Task: estimate the ωB97M-V//ωB97X-D3(BJ) result for the gas-phase dissociation In(hmds) → In + hmds (hmds: bis(trimethylsilyl)amido) (remark: not checked against measurements).
Answer: bond dissociation energy at 0 K 3.50 eV

Task: estimate the r2SCAN-D4//ωB97X-D3(BJ) result for the gas-phase dissociation AlEtCl2 → AlEtCl + Cl (remark: not checked against measurements).
Answer: bond dissociation energy at 0 K 5.02 eV

Q: What does ωB97M-V//ωB97X-D3(BJ) give for the unimolecular decomposition of GeH(SiH3)(g) to Ge(SiH3)(g) and H(g) (remark: not checked against measurements)?
A: The bond dissociation energy at 0 K is 2.88 eV.

Q: What does CCSD(T)//ωB97X-D3(BJ) give for the gas-phase dissociation MoCl(OEt) → MoCl + OEt (remark: not checked against measurements; a structure keeps a stray imaginary mode)?
A: The bond dissociation energy at 0 K is 3.69 eV.

Q: What does PBE0-D3(BJ)//ωB97X-D3(BJ) give for the gas-phase dissociation Ti(iPr)(OMe)3 → Ti(iPr)(OMe)2 + OCH3 (remark: not checked against measurements)?
A: The bond dissociation energy at 0 K is 4.28 eV.

Task: estimate the B2GP-PLYP-D3(BJ)//ωB97X-D3(BJ) result for the loss of PH3 from Ni(CO)(PH3) to give Ni(CO) in the gas phase (remark: not checked against measurements).
Answer: bond dissociation energy at 0 K 1.70 eV

Task: estimate the B2GP-PLYP-D3(BJ)//ωB97X-D3(BJ) result for the gas-phase dissociation GaH2(SiMe3) → GaH(SiMe3) + H (remark: not checked against measurements).
Answer: bond dissociation energy at 0 K 3.22 eV

Q: What does PBE0-D3(BJ)//ωB97X-D3(BJ) give for the unimolecular decomposition of LaCl2(g) to LaCl(g) and Cl(g) (remark: not checked against measurements; a ground state's spin is unsure)?
A: The bond dissociation energy at 0 K is 5.20 eV.

Q: What does CCSD(T)//ωB97X-D3(BJ) give for the gas-phase dissociation Mo(Me-amd) → Mo + Me-amd (Me-amd: N,N'-dimethylacetamidinato) (remark: not checked against measurements)?
A: The bond dissociation energy at 0 K is 2.75 eV.

Q: What does PBE0-D3(BJ)//ωB97X-D3(BJ) give for the gas-phase dissociation IrMeF3 → IrF3 + CH3 (remark: not checked against measurements; a ground state's spin is unsure)?
A: The bond dissociation energy at 0 K is 2.20 eV.

Q: What does ωB97M-V//ωB97X-D3(BJ) give for the unimolecular decomposition of CoH(CO)2(g) to Co(CO)2(g) and H(g) (remark: not checked against measurements; the double hybrid and the other functionals disagree)?
A: The bond dissociation energy at 0 K is 2.24 eV.

Task: estimate the ωB97M-V//ωB97X-D3(BJ) result for the gas-phase dissociation Mo(EtCp)2 → Mo(EtCp) + EtCp (remark: not checked against measurements).
Answer: bond dissociation energy at 0 K 5.56 eV

Task: estimate the CCSD(T)//ωB97X-D3(BJ) result for the unimolecular decomposition of YOBr(g) to YBr(g) and O(g) (remark: not checked against measurements).
Answer: bond dissociation energy at 0 K 6.60 eV

Task: estimate the PBE0-D3(BJ)//ωB97X-D3(BJ) result for the gas-phase dissociation GeH2Et2 → GeHEt2 + H (remark: not checked against measurements).
Answer: bond dissociation energy at 0 K 3.46 eV

Task: estimate the r2SCAN-D4//ωB97X-D3(BJ) result for the gas-phase dissociation MoCp(NH2)2 → Mo(NH2)2 + Cp (remark: not checked against measurements; a ground state's spin is unsure).
Answer: bond dissociation energy at 0 K 3.25 eV

Task: estimate the r2SCAN-D4//ωB97X-D3(BJ) result for the gas-phase dissociation PH2(SH) → PH2 + SH (remark: not checked against measurements).
Answer: bond dissociation energy at 0 K 2.70 eV